First-principles data

formula, method, remark, result
TiO₂(110) (brookite structure)/Tl(0001) interface, r2SCAN+rVV10, this method failed a lab check: a work of adhesion's change between two substrates, separation work 0.610 J m⁻²; work of adhesion (lesser of the work of separation and twice the metal surface energy) 0.612 J m⁻²; wetting angle θ 72.2 °
"fcc Cu(111)/orthorhombic La₃TaO₇(001) junction, lattice match 2", r2SCAN+rVV10, this method failed a lab check: work of separation, ideal work of separation (W_sep) 0.872 J m⁻²
"face-centered cubic Pb(111)/orthorhombic CaCl₂(010) junction, lattice match 3", r2SCAN+rVV10, this method failed a lab check: work of separation, ideal work of separation (W_sep) 0.213 J m⁻²
tetragonal TiH₂(101)/CuAu-I-type MnPt(101) junction, r2SCAN+rVV10, -, ideal work of separation (W_sep) 2.56 J m⁻²; shortest film–substrate distance 1.97 Å; contact potential -1.02 eV
Pm-3m YbPd(110) on P-6m2 WC(10-10), r2SCAN+rVV10, -, ideal work of separation (W_sep) 3.16 J m⁻²; shortest film–substrate distance 2.06 Å; contact potential -2.19 eV
Fm-3m Ag(111) on P-3m1 MgO2H2(0001), r2SCAN+rVV10, this method failed a lab check: work of separation, ideal work of separation (W_sep) 0.408 J m⁻²
P-3m1 HfSe2(0001) on Cmcm Ta3N5(001), r2SCAN+rVV10, -, ideal work of separation (W_sep) 0.457 J m⁻²; shortest film–substrate distance 2.95 Å; interfacial dipole shift -0.0103 eV
tetragonal TiH₂(101)/triclinic HfZrO₄(110) [baddeleyite (110)] junction, r2SCAN+rVV10, this method failed a lab check: work of separation, ideal work of separation (W_sep) 1.30 J m⁻²
cubic TiN(100)/cubic TiW(100) [bcc (100)] junction, r2SCAN+rVV10, -, ideal work of separation (W_sep) 2.46 J m⁻²; shortest film–substrate distance 2.04 Å; contact potential -1.03 eV
Fm-3m Ir(111) on R-3c Al2O3(0001), r2SCAN+rVV10, this method failed a lab check: work of separation, ideal work of separation (W_sep) 1.85 J m⁻²
body-centered cubic Na(100)/B2 NdCd(100) junction, r2SCAN+rVV10, -, ideal work of separation (W_sep) 1.05 J m⁻²; shortest film–substrate distance 3.04 Å; contact potential -1.35 eV
trigonal Ag₂F(011̄1)/cubic HfO₂(111) junction, r2SCAN+rVV10, this method failed a lab check: work of separation, ideal work of separation (W_sep) 1.17 J m⁻²
rhombohedral SrNiF₆(101̄0)/cubic Rb₂O(100) junction, r2SCAN+rVV10, -, ideal work of separation (W_sep) 1.82 J m⁻²; shortest film–substrate distance 2.67 Å; interfacial dipole shift 5.87 eV
cubic ZnTe(110)/tetragonal CuInS₂(101) junction, r2SCAN+rVV10, -, ideal work of separation (W_sep) 0.623 J m⁻²; shortest film–substrate distance 2.32 Å; interfacial dipole shift -0.367 eV
cubic V₃Sb(111)/trigonal La₂O₃(0001) junction, r2SCAN+rVV10, this method failed a lab check: work of separation, ideal work of separation (W_sep) 2.58 J m⁻²
cubic AlAs(110)/cubic InSb(110) junction, r2SCAN+rVV10, -, ideal work of separation (W_sep) 0.646 J m⁻²; shortest film–substrate distance 2.67 Å; interfacial dipole shift 0.208 eV
orthorhombic Ca₂Si(100)/anti-K2NiF4-type Ca₄Bi₂O(001) junction, r2SCAN+rVV10, -, ideal work of separation (W_sep) 1.06 J m⁻²; shortest film–substrate distance 2.99 Å; interfacial dipole shift -1.53 eV
rhombohedral Cs₂O(0001)/rhombohedral InSe(0001) junction, r2SCAN+rVV10, -, ideal work of separation (W_sep) 0.403 J m⁻²; shortest film–substrate distance 3.92 Å; interfacial dipole shift -2.35 eV
monoclinic B₄C(010)/tetragonal CdZnTe₂(100) [zincblende (110)] junction, r2SCAN+rVV10, -, ideal work of separation (W_sep) 1.66 J m⁻²; shortest film–substrate distance 2.22 Å; interfacial dipole shift -0.338 eV
Pm-3m NiAl(110) on R3m GeTe(11-20), r2SCAN+rVV10, this method failed a lab check: work of separation, ideal work of separation (W_sep) 1.24 J m⁻²
ε-GaSe(0001)/cubic CeO₂(111) junction, r2SCAN+rVV10, -, ideal work of separation (W_sep) 0.457 J m⁻²; shortest film–substrate distance 3.36 Å; interfacial dipole shift -0.445 eV
"P63/mmc BaAgSb(10-12) on P63/mmc GaSe(0001), fit 2", r2SCAN+rVV10, -, ideal work of separation (W_sep) 0.363 J m⁻²; shortest film–substrate distance 2.98 Å; interfacial dipole shift -0.241 eV
hexagonal LaCu₂(101̄0)/hexagonal MgTe(101̄0) junction, r2SCAN+rVV10, this method failed a lab check: work of separation, ideal work of separation (W_sep) 1.10 J m⁻²
"P4132 Mo3Al2C(110) on Fm-3m Cu(110), fit 2", r2SCAN+rVV10, -, ideal work of separation (W_sep) 3.59 J m⁻²; shortest film–substrate distance 2.35 Å; contact potential -0.346 eV
4H SiC(112̄0)/hexagonal AlN(112̄0) junction, r2SCAN+rVV10, -, ideal work of separation (W_sep) 4.67 J m⁻²; shortest film–substrate distance 1.82 Å; interfacial dipole shift 1.71 eV
Pm-3m Na3OCl(110) on Cmce BaSiN2(010), r2SCAN+rVV10, -, ideal work of separation (W_sep) 0.971 J m⁻²; shortest film–substrate distance 2.29 Å; interfacial dipole shift -0.00877 eV
t-HfO₂(100)/M-NdNbO₄(010) junction, r2SCAN+rVV10, -, ideal work of separation (W_sep) 1.74 J m⁻²; shortest film–substrate distance 2.19 Å; interfacial dipole shift 0.115 eV
trigonal Co₂AlSi₂(0001)/fcc Cu(111) junction, r2SCAN+rVV10, -, ideal work of separation (W_sep) 3.05 J m⁻²; shortest film–substrate distance 2.23 Å; contact potential 0.139 eV
trigonal SnS₂(0001)/rhombohedral RbDyS₂(101̄4) junction, r2SCAN+rVV10, -, ideal work of separation (W_sep) 0.280 J m⁻²; shortest film–substrate distance 3.28 Å; interfacial dipole shift 0.565 eV
β-TeO₃(011̄2)/tetragonal CuInSe₂(101) junction, r2SCAN+rVV10, -, ideal work of separation (W_sep) 1.41 J m⁻²; shortest film–substrate distance 1.79 Å; interfacial dipole shift 3.17 eV
R-3m RbDyS2(10-14) on Pm-3m BaSnO3(110), r2SCAN+rVV10, -, ideal work of separation (W_sep) 0.833 J m⁻²; shortest film–substrate distance 2.24 Å; interfacial dipole shift -0.122 eV
fcc Cu(100)/rhombohedral Ba₃W₂O₉(011̄2) junction, r2SCAN+rVV10, this method failed a lab check: work of separation, ideal work of separation (W_sep) 0.642 J m⁻²